{"formula": "Ag2HgGeS2Te2", "sg": "Fmm2", "case": "neutral Ge vacancy, 32-atom cell", "xc": "DFT (PBEsol)", "electronic DOS in a window of about ±0.4 eV centered on the Fermi energy [states/eV per atom]": 0.380}